Computed values

Formula & Space group & System & Functional & Remark & Result \\
\hline
AgIn$_3$Rh$_2$Y$_3$ & P-62m, no. 189 & - & r²SCAN+rVV10 & - & density of states within about 0.4 eV of the Fermi level 0.560 states/eV per atom \\
AuSbSn & Pbca, no. 61 & - & PET-OMAD-S (machine-learned potential) & - & volume 24.7 Å³/atom \\
(100)-oriented vanadium dioxide surface & I4/m, no. 87 & thickness t = 10.0 Å & HSE03 & doubtful & electron affinity 6.12 eV \\
(010)-oriented AsRhTe surface & Pca2$_1$, no. 29 & thickness t = 12.3 Å & BEEF-vdW & - & electron affinity 4.81 eV \\
Hf$_3$O$_8$Zr & Pm, no. 6 & N$_\text{O}$ center (site 2 of 8), 1/16 substitution & GW (G0W0 from r²SCAN) & doubtful & calculated widest gap near the Fermi level 2.118 eV \\
BrClO$_2$Tl$_2$ & Pmm2, no. 25 & two-dimensional structure, 3-layer stack & rVV10 & doubtful: the gap is so narrow that the bands may be crossed or inverted & calculated smallest direct gap 0.208 eV \\
Bi2InS4Cl & C2/m & (010) surface, 7.8 Å film & r²SCAN & - & electron affinity 3.90 eV \\
K2Pb2AsSb & P3m1 & (11-20) surface, 4.4 Å film & r²SCAN & - & electron affinity 1.82 eV \\